Computed values

Task: estimate the B3LYP-D4/C-PCM result for the second intermediate in the aqueous cleavage of the Si-O bond of Si-OH at a corner of the cage Si4O6, whose other corners bear H (a cluster model of SiO2) by water (3 further explicit waters, in pure water, associative path; at this point: adduct).
Answer: silicon–oxygen separation along the bond to the leaving group 1.772 Å

Task: estimate the B3LYP-D4/C-PCM result for the second transition state in the aqueous cleavage of the Si-O bond of Si(OH)3-OB(OH)3⁻ (a cluster model of borosilicate glass) by HF with H3PO4 (3 further explicit waters, etchant at 1 mol/L, its parts already together, associative path; at this point: H transfer).
Answer: silicon–oxygen separation along the bond to the leaving group 1.753 Å and magnitude of the imaginary vibrational frequency 266 cm⁻¹

Q: What does B3LYP-D4/C-PCM give for the second intermediate in the aqueous cleavage of the Si-O bond of SiF3-OSi(OH)3 (a cluster model of SiO2) by OH⁻ (1 further explicit water, etchant at 1 mol/L, associative path; at this point: adduct)?
A: The silicon–oxygen separation along the bond to the leaving group is 1.711 Å.

Q: What does B3LYP-D4/C-PCM give for the second transition-state structure for breaking the Si-O bond between SiF3 and OSiH3 in a SiO2 cluster model through acid hydrolysis by H3O⁺ in aqueous solution (4 further explicit waters, etchant at 1 mol/L, associative path; at this point: 2 H transfers)?
A: The silicon–oxygen separation along the bond to the leaving group is 1.821 Å and the magnitude of the imaginary vibrational frequency is 92 cm⁻¹.

Q: What does B3LYP-D4/C-PCM give for the first transition state in the aqueous cleavage of the Si-O bond of SiF3-OGa(OH)2(H2O) (a cluster model of a silicate of Ga) by F⁻ (3 further explicit waters, etchant at 1 mol/L, associative path; at this point: Si-F forms)?
A: The silicon–oxygen separation along the bond to the leaving group is 1.573 Å, the magnitude of the imaginary vibrational frequency is 86 cm⁻¹, the length of the partially formed Si-F bond is 2.446 Å and the ∠(forming bond, bond to LG) is 84 degrees.

Task: estimate the ωB97X-D3(BJ) result for an intermediate of the gas-phase ligand exchange Cu(dmap)2 + SiH2I2 → Cu(dmap)I + SiH2IOCH(CH2N(CH3)2)(CH3) (doublet, with both the old and the new bonds; dmap: 1-dimethylamino-2-propoxide).
Answer: Si-O internuclear distance for the bond formed in going from reactants to products 1.84 Å and Mayer bond order of the Si–O bond formed in the reaction 0.64

Q: What does B3LYP-D4/C-PCM give for the second transition state in the aqueous cleavage of the Si-O bond of SiF3-OAl(OH)2(H2O) (a cluster model of a silicate of Al) by HF2⁻ (3 further explicit waters, etchant at 1 mol/L, associative path; at this point: 2 H transfers)?
A: The silicon–oxygen separation along the bond to the leaving group is 1.682 Å and the magnitude of the imaginary vibrational frequency is 242 cm⁻¹.

Task: estimate the B3LYP-D4/C-PCM result for the third intermediate in the aqueous cleavage of the Si-O bond of Si(OSi(OH)3)F2-OSi(OH)3 (a cluster model of SiO2) by water (helped by H3PO4) (3 further explicit waters, etchant at 1 mol/L, associative path; at this point: adduct).
Answer: silicon–oxygen separation along the bond to the leaving group 1.934 Å

Q: What does B3LYP-D4/C-PCM give for the first transition state in the aqueous cleavage of the Si-O bond of Si(OH)2-O in the ring Si(OH)2O(SiH2O)2 (a cluster model of strained SiO2) by two HF (3 further explicit waters, etchant at 1 mol/L, its parts already together, associative path; at this point: Si-F forms)?
A: The silicon–oxygen separation along the bond to the leaving group is 1.648 Å, the magnitude of the imaginary vibrational frequency is 149 cm⁻¹, the length of the partially formed Si-F bond is 2.143 Å and the ∠(forming bond, bond to LG) is 83 degrees.

Q: What does B3LYP-D4/C-PCM give for the intermediate in the aqueous cleavage of the Si-O bond of Si(CH2Cl)(CH3)2-OSiH3 (a cluster model of a silylated oxide or low-k film) by F⁻ (3 further explicit waters, etchant at 1 mol/L, associative path; at this point: adduct)?
A: The silicon–oxygen separation along the bond to the leaving group is 1.800 Å, the d(Si–F) of the new bond is 1.934 Å and the ∠(new ligand–central atom–leaving group) is 172 degrees.

Task: estimate the B3LYP-D4/C-PCM result for the third transition state in the aqueous cleavage of the Si-O bond of SiF3-OAl(OH)2(H2O) (a cluster model of a silicate of Al) by water (3 further explicit waters, in pure water, associative path; at this point: Si-O breaks).
Answer: silicon–oxygen separation along the bond to the leaving group 2.718 Å and magnitude of the imaginary vibrational frequency 47 cm⁻¹

Q: What does B3LYP-D4/C-PCM give for the third transition state in the aqueous cleavage of the Si-O bond of SiF-O at a corner of the prism Si6O9, on the edge between its two triangles, whose other corners bear H (a cluster model of SiO2) by water (3 further explicit waters, in pure water, associative path; at this point: 2 H transfers)?
A: The silicon–oxygen separation along the bond to the leaving group is 1.945 Å and the magnitude of the imaginary vibrational frequency is 246 cm⁻¹.